Formula & Space group & System & Method & Remark & Result & measured \\
\hline
KBa2O6I & R-3 & -0.8% uniaxial strain along [11-20] & HSE12s & doubtful: the cells may differ in a second way, such as a distortion that only some of them made, so their differences needn't come from the stated change & calculated smallest valence-to-conduction band gap at the same k-point 5.536 eV & - \\
AuIn$_2$ & Fm$\bar{3}$m & uniaxially strained by -0.75% along [111] & WC & - & electronic density of states near the Fermi level (within about 0.2 eV) 0.347 states/eV per atom; average v$_F$ 11.47 10⁵ m/s & - \\
Al$_4$Ge$_2$PtSc$_2$ & I4/mmm & - & SevenNet-0 (machine-learned potential) & - & atomic volume 18.1 Å3/atom & - \\
MoNb$_6$Ru & I4/mmm & [110]–[001] shear strain: +2.4% & r2SCAN & - & average nearest-neighbor distance 2.767 angstrom; shortest bond length from Mo to its first coordination sphere 2.757 angstrom; longest Mo–X distance (X = first-shell neighbor) 2.802 angstrom & - \\
AsHfTi & P$\bar{6}$2m & - & r2SCAN & - & electronic density of states near the Fermi level (within about 0.2 eV) 0.945 states/eV per atom & - \\
Ge$_2$Mn$_2$Yb & I4/mmm & biaxial ε$_∥$ = +1.6%, (001) plane & r2SCAN+rVV10 & not the ground state; 4f moments left out & magnetic moment 1.54 Bohr magnetons per atom & - \\
Ni$_2$O$_4$Si spinel & - & P = 20 GPa & HLE17 & - & magnetic moment 0.57 Bohr magnetons per atom & - \\
B$_2$InO$_6$Sc & R$\bar{3}$ & - & r2SCAN & - & formation energy from the elements -2.79 eV atom⁻¹ & - \\
Cl$_6$Rb$_2$Te & Fm$\bar{3}$m & cell parameters taken from Rb$_2$TeBr$_6$ & PBEsol & - & calculated smallest valence-to-conduction band gap at the same k-point 2.878 eV & - \\
Ca$_2$O$_4$V & I$\bar{4}$2d & FM ordering & LDA+U & - & calculated band gap E$_g$ 1.55 eV & - \\
SrRhO3 & P63/mmc & - & r2SCAN & - & theoretical density 6.047 g cm⁻³; average nearest-neighbor distance 2.153 angstrom; lattice parameter a 5.530 angstrom; unit-cell parameter c 4.948 angstrom; average of the 12 shortest interatomic distances from the Sr site 2.861 angstrom & - \\
Ag$_3$Ta & I4/mmm & cell parameters taken from TaPd$_3$ & LDA & - & electronic density of states near the Fermi level (within about 0.2 eV) 0.715 states/eV per atom; average v$_F$ 3.438 10⁵ m/s & - \\
Li$_3$NbS$_2$Se$_2$ & Cmm2 & - & SOGGA & doubtful & hole effective mass (harmonic mean over directions) 1.738 m_e & - \\
Cu$_3$FeNi$_3$ & I4mm & - & LDA & - & magnetic moment 0.43 Bohr magnetons per atom & - \\
PtAl & R-3m & - & SevenNet-l3i5 (machine-learned potential) & doubtful: it includes the strain energy of another functional's geometry & formation energy from the elements -0.82 eV atom⁻¹ & PtAl (P213): formation enthalpy = -47.95 kcal/mol (298 K) \\
AuF$_4$Rb & P4/mmm & cell parameters taken from CsAuF$_4$ & r2SCAN & - & average nearest-neighbor distance 2.249 angstrom; average of the 8 shortest interatomic distances from the Rb site 3.269 angstrom & - \\
InO$_6$Sn$_2$Ta & Fm$\bar{3}$m & - & SevenNet-0 (machine-learned potential) & - & atomic volume 14.0 Å3/atom & - \\
AlAs$_2$In$_2$N & P$\bar{3}$m1 & - & PET-OMAD-S (machine-learned potential) & - & G$_H$ 36.36 GPa; Young's modulus (Voigt–Reuss–Hill average) 96.24 GPa; stiffness matrix element C11 137.1 GPa; stiffness matrix element C12 74.74 GPa; stiffness matrix element C13 62.21 GPa; stiffness matrix element C33 145.8 GPa & - \\
BeHg$_2$Te$_3$ & Cmc2$_1$ & - & TASK & - & hole effective mass (harmonic mean over directions) 0.208 m_e; median of the optical transition energies 3.759 eV & - \\
Sr2Ag3GaSn4 & P-4m2 & - & PBEsol & - & formation energy from the elements -0.41 eV atom⁻¹ & - \\
CoRh$_3$S$_4$Sb$_4$ & R3 & cell parameters taken from CoRh$_3$As$_4$S$_4$ & rSCAN & - & hole effective mass (harmonic mean over directions) 0.374 m_e & - \\
Ba$_2$In$_2$O$_5$ & Ima2 & - & r2SCAN & - & longest Ba–X distance (X = first-shell neighbor) 2.883 angstrom & - \\
Cd$_2$PdPt$_3$Y$_2$ & P3m1 & - & r2SCAN+SOC & - & electronic density of states near the Fermi level (within about 0.2 eV) 0.391 states/eV per atom & - \\
Mo3Au & Pm-3n & - & r2SCAN+rVV10 & - & electronic density of states near the Fermi level (within about 0.2 eV) 0.714 states/eV per atom & - \\